{"compound": "monoclinic lutetium pyrosilicate", "space_group": "P2_1/c", "method": "r2SCAN", "ΔE_hull [meV per atom]": 0.0, "atomisation energy per atom [eV/atom]": 6.93, "density [g/cc]": 6.30, "lab value": "Lu2Si2O7 (type C (monoclinic), C2/m): density 6.02 g/cm³ (powder, 293 K, pycnometer)"}
{"compound": "monoclinic CrTi2F9 (chromium titanium fluoride)", "space_group": "C2", "method": "r2SCAN+U", "ΔE_hull [meV per atom]": 13, "density [g/cc]": 2.98}
{"compound": "tetragonal SrBiSe2F", "space_group": "P4/nmm", "method": "r2SCAN+rVV10", "ΔE_hull [meV per atom]": 7, "atomisation energy per atom [eV/atom]": 4.13, "density [g/cc]": 6.32, "spin-orbit-corrected formation energy per atom [eV/atom]": -1.932}
{"compound": "monoclinic lanthanum oxyorthosilicate", "space_group": "C2/c", "method": "r2SCAN", "ΔE_hull [meV per atom]": 23, "atomisation energy per atom [eV/atom]": 6.92, "density [g/cc]": 5.19}